First-principles data

Task: estimate the r²SCAN with spin–orbit coupling result for electrons in the conduction band of monoclinic Cu2TiS3 (C2/m) (remark: The undoped crystal's own electrons and holes change the coefficient by 10 μV/K or more up to 10¹⁹ per cm³ at 600 K and up to 10²⁰ at 900 K, and the second set's often at heavier doping and lower temperature too. Those values, of which some even have their sign reversed, hang on the gap, and on giving electrons and holes the same relaxation time. r2SCAN usually makes a gap too narrow. HSE06 gives these bands a gap of 1.03 eV).
Answer: Seebeck coefficient at 300 K and a carrier concentration of 1e+18 cm⁻³ -598 uV/K, Seebeck coefficient at 300 K and a carrier concentration of 1e+19 cm⁻³ -403 uV/K, Seebeck coefficient at 300 K and a carrier concentration of 1e+20 cm⁻³ -208 uV/K and Seebeck coefficient at 300 K and a carrier concentration of 1e+21 cm⁻³ -38 uV/K

Q: What does r²SCAN with spin–orbit coupling give for p-type carriers in triclinic AuN2Te (P-1) (remark: The undoped crystal's own electrons and holes change the coefficient by 10 μV/K or more up to 10¹⁸ per cm³ at 600 K and up to 10¹⁹ at 900 K, and the second set's often at heavier doping and lower temperature too. Those values hang on the gap, and on giving electrons and holes the same relaxation time. r2SCAN usually makes a gap too narrow. HSE06 gives these bands a gap of 1.13 eV)?
A: The Seebeck coefficient at 300 K and a carrier concentration of 1e+18 cm⁻³ is 534 uV/K, the Seebeck coefficient at 300 K and a carrier concentration of 1e+19 cm⁻³ is 336 uV/K, the Seebeck coefficient at 300 K and a carrier concentration of 1e+20 cm⁻³ is 142 uV/K and the Seebeck coefficient at 300 K and a carrier concentration of 1e+21 cm⁻³ is 26 uV/K.